Simulation summary

Compound & Symmetry & Case & Theory & Remark & Result \\
\hline
5-layer stack of MoS2 in AbA CaC AbA BaB AcA stacking & - & atomic planes listed from the bottom, A/B/C for anions and a/b/c for cations & LDA & not checked against measurements & lattice constant (fixed at the monolayer value) 3.120 Å; out-of-plane potential difference (top minus bottom, in vacuum) -82.8 mV; out-of-plane 2D polarization (positive upward) -0.733 pC/m \\
uncovered (110) face of molybdenum & - & surface Mo atom (bonded to 10 Mo, and to Cl and W of the adsorbate; 0.1 Å above the adsorbate-free surface's top heavy atom) beside the adsorbed product of the step WCl5 → WCl4* + Cl*, surface coverage 0.89 nm⁻² & r2SCAN on r2SCAN+rVV10 geometries & the product may have lower forms & ground-state q$_{Bader}$(Mo) 0.23 e; Mo Bader charge (core-hole state, incl. hole charge) -0.22 e \\
gaseous BS & - & name: boron monosulfide & CCSD(T)//ωB97X-D3(BJ) & - & AEA 2.32 eV \\
clean 2×1-reconstructed Si(001) surface & - & band of the Si-H stretch of SiH bonded to three Si (one mode per cell) at the reacting site after the step SbH3(g) → SbH2* + H* (at the two atoms of one dimer (bare Si and bare Si)), cell area 2.4 nm² & GGA-PBEsol & the product may have lower forms & harmonic vibrational wavenumber ν̃ 2100 cm^-1 \\
a rearranged form of amorphous InGaZnO4 with OH, after adsorbing 5.2 HF per nm² & - & 1.16 nm² cell & r2SCAN+rVV10 & a rebuilt layer, which a real surface needn't reach; one patch of a glass that a learned potential made & energy of the highest occupied electronic state in the slab's upper half, with the vacuum level at zero -7.19 eV; lowest unoccupied eigenvalue of the upper half of the slab, aligned to the vacuum level -4.93 eV \\
gaseous Mo(CO)(N2) & - & name: carbonyl(dinitrogen)molybdenum & ωB97M-V//ωB97X-D3(BJ) & not checked against measurements; a ground state's spin is unsure; spin-contaminated & AEA 0.78 eV; E(neutral) − E(anion) at the anion's equilibrium geometry 1.05 eV \\
cobalt disilicide (CoSi$_2$) & Fm-3m & glide on (111) with slip vector 1/2[1-10], glide plane in the 1.53 Å interlayer gap & RPBE on r2SCAN geometries & not checked against measurements & γ$_{usf}$ with in-plane atomic positions held fixed and relaxation along the plane normal 1605 mJ/m² \\
amorphous SiO$_2$ with 4.1 OH/nm² & - & reaction O-H* + (O)2ZrCl2* → (O)3ZrCl* + HCl (later ligand exchange; following O-H* + ZrCl4 → O-ZrCl3* + HCl and then O-H* + O-ZrCl3* → (O)2ZrCl2* + HCl; the grafted Zr is bonded to two O and one OH of the surface), 1.45 nm² surface cell & ωB97M-V//r2SCAN+rVV10 & not checked against measurements; one patch of a glass that a learned potential made & E$_{rxn}$ to fully separated products 1.26 eV; reaction energy with products still adsorbed 0.75 eV; energy required to desorb the gaseous product 0.51 eV \\
gas-phase ion-pair formation e⁻ + TiMeF3 → TiMeF2⁺ + F⁻ + e⁻ & - & - & B2GP-PLYP-D3(BJ)//ωB97X-D3(BJ) & not checked against measurements & 0 K thermochemical threshold energy 11.03 eV \\
ordered Mg$_{0.5}$Zn$_{0.5}$Ag & Fm-3m & (110) single crystal, transport along [1-10], fully diffuse surface scattering (p = 0) & r2SCAN + a Boltzmann size-effect model & not checked against measurements; its bulk resistivity comes from a calculation that missed its lab check & ρ(295 K) of a square wire, w = h = 5 nm 24.0 μΩ cm; ρ(295 K) of a square wire, w = h = 10 nm 14.2 μΩ cm; ρ(295 K) of a square wire, w = h = 20 nm 9.22 μΩ cm \\
amorphous In-Zn-O with In:Zn = 1:1 & - & O atom (of a hydroxyl; neighbours In at 2.25 Å (which has 5 O), In at 2.31 Å (5 O), In at 2.50 Å (5 O); H at 0.973 Å; 0.97 Å from the defect) at interstitial H (charge -1; as a hydroxyl; nearest metals In at 2.6 Å, Zn at 2.6 Å, In at 2.6 Å, Zn at 2.7 Å and In at 2.9 Å) & HSE06 ΔSCF on r2SCAN geometries & a learned potential made the glass; it may ionize in a larger cell; metals trap two of the electrons, and in HSE06 such forms are almost never as stable as charge +1; without the cell's charged background, about 0.2 eV higher per unit of positive charge & O 1s core-level shift (CLS) from the mean O binding energy in the pristine film 1.03 eV \\
reaction Ru(PhEt)(chd)* → Ru(cyclo[C(CHCH3)CHCHCHCHCH])(chd)* + H* on Ru(0001) & - & PhEt: ethylbenzene, chd: 1,3-cyclohexadiene & harmonic transition-state theory on optB88-vdW//rev-vdW-DF2 & the same calculation in rev-vdW-DF2 missed its lab check on barriers & log10 of the forward rate constant in s⁻¹ at 200 °C 10.5; log10 of the forward rate constant in s⁻¹ at 300 °C 11.0; log10 of the forward rate constant in s⁻¹ at 400 °C 11.3; base-10 logarithm of the per-site reverse rate constant in s⁻¹ at 300 °C and unit coverages -11.6; log10 of the reactive uptake coefficient per gas-surface collision at T = 300 °C 0.0 \\
monoclinic gallium sesquioxide & - & Gd atom occupying a Ga lattice site, 4i site, CN = 6 (O), mean d = 2.00 Å & HSE & this charge state isn't settled & minimum Gd–O interatomic distance in charge state +1 2.17 Å; off-center displacement of Gd (charge state +1) 0.26 Å; minimum Gd–O interatomic distance in charge state 0 2.17 Å; off-center displacement of Gd (charge state 0) 0.22 Å \\
wurtzite-structure AlN with 33.3% of its cation sites occupied by Er & - & no applied stress, one SQS realization with cell contents Al$_{32}$Er$_{16}$N$_{48}$ & r2SCAN+rVV10 & not checked against measurements & a 3.332 Å; lattice parameter c 5.153 Å \\
diffusion of the O self-interstitial along the Σ5 (210)[001] symmetric tilt grain boundary in rock-salt MgO & - & q = -2 e & HSE & not checked against measurements; no finite-size charge correction & migration energy along [001] 0.16 eV; migration energy along [1-20] 1.79 eV; lowest activation energy for migration along the boundary minus that in the bulk -0.17 eV \\
Sn_In with added H near the a-HfO$_2$/a-In$_2$O$_3$ interface & - & 3.0 Å deep in a-In$_2$O$_3$, measured from interface 1 & TASK & one site in one model; the glass itself may hold the carrier; includes a wider rearrangement of the stack; the same calculation in HSE06 missed its lab check & ε(+4/+2) − E$_{VBM}$, a-In$_2$O$_3$ 0.50 eV \\
a-Si$_3$N$_4$ surface bearing 4.3 NH$_2$ groups and 4.3 NH groups per nm² & - & reaction N-H* + Hf(NMe2)4 → N-Hf(NMe2)3* + HNMe2 (Hf(NMe2)4 = tetrakis(dimethylamido)hafnium) at a full inhibitor layer of pivalic acid (bound by tBuCOOH + NH2* → C5H9O2* + NH3; 3.4 per nm²), A = 1.16 nm², P = 10 Pa & transition-state theory on r2SCAN+rVV10 & not checked against measurements; from a constrained structure, not a true saddle; its edge-sharing tetrahedra may be unusually reactive; one patch of a glass that a learned potential made; the slab has a lower form; with estimated vibrations & lg(A/s⁻¹) for the forward reaction of the adsorbed reactant, T = 250 °C 8.6; decadic logarithm of the rate coefficient in s⁻¹ for reaction out of the adsorbed state at 250 °C -79.1 \\
AlH$_2$I adsorbed on the Al/Ni-terminated NiAl(110) surface & - & - & rev-vdW-DF2 & - & adsorption-induced change in zero-point energy 0.06 eV; net QTAIM charge on the adsorbate -0.06 e; work-function difference between the surface with and without the adsorbate, one adsorbate per 0.94 nm² 0.28 eV; highest adsorbate normal-mode frequency (harmonic approximation) 1587 cm^-1 \\
BH + O⁺ + 2e⁻ channel in the electron ionization of gas-phase B(O)H & - & - & r2SCAN-D4//ωB97X-D3(BJ) & not checked against measurements & 0 K thermochemical threshold energy 23.53 eV \\
gaseous TiF2(OH)2 & - & name: difluorodihydroxotitanium & ωB97X-D3(BJ) & - & Ti–F distance (center to ligand) 1.765 Å; Ti–O distance (center to ligand) 1.776 Å; F–Ti–F interatomic angle 109 degrees; θ$_{min}$(F–Ti–O) 109 degrees; largest fluorine–titanium–oxygen bond angle 110 degrees; O–Ti–O interatomic angle 110 degrees \\
B–Ne pair (neutral atoms, isolated) & - & lowest-energy state found, with respect to the isolated atoms & scalar-relativistic r2SCAN & not checked against measurements & interaction potential at an internuclear distance of 0.05 Å 10370.5 eV; interaction potential at an internuclear distance of 0.07 Å 6648.7 eV; interaction potential at an internuclear distance of 0.1 Å 3992.2 eV; interaction potential at an internuclear distance of 0.125 Å 2815.0 eV; interaction potential at an internuclear distance of 0.15 Å 2069.7 eV; interaction potential at an internuclear distance of 0.2 Å 1223.0 eV \\
Zn/Ta co-substituted wurtzite AlN with cation-site fractions of 8.33% Zn and 4.17% Ta & - & zero pressure, one Al$_{42}$Zn$_4$Ta$_2$N$_{48}$ SQS, single-domain state & r2SCAN+rVV10 & - & e33^clamped-ion -0.52 C/m2; ion-relaxation contribution to e33 2.10 C/m2; C33 (clamped-ion) 459 GPa \\
B/Gd co-substituted wurtzite AlN with cation-site fractions of 8.33% B and 8.33% Gd & - & no applied stress, one SQS realization with cell contents Al$_{40}$B$_4$Gd$_4$N$_{48}$ & r2SCAN+rVV10 & - & (Z*$_{11}$ + Z*$_{22}$)/2 of Al, mean, with axis 3 along c 2.58 e; average Born effective charge of Al along the c axis 2.74 e; (Z*$_{11}$ + Z*$_{22}$)/2 of B, mean, with axis 3 along c 2.30 e; average Born effective charge of B along the c axis 2.44 e; (Z*$_{11}$ + Z*$_{22}$)/2 of Gd, mean, with axis 3 along c 3.24 e; average Born effective charge of Gd along the c axis 3.23 e \\
gas-phase protolysis IrCp(CO)2 + HCl → IrCl(CO)2 + CpH & - & - & transition-state theory with Eckart tunneling on r2SCAN-D4//ωB97X-D3(BJ) & the same calculation in ωB97M-V missed its lab check on rates; a lower saddle may exist & log₁₀[k$_∞$(100 °C)/(cm³ molec⁻¹ s⁻¹)] -28.9; log₁₀[k$_∞$(200 °C)/(cm³ molec⁻¹ s⁻¹)] -25.7; log₁₀[k$_∞$(300 °C)/(cm³ molec⁻¹ s⁻¹)] -23.5; log₁₀[k$_∞$(400 °C)/(cm³ molec⁻¹ s⁻¹)] -22.0 \\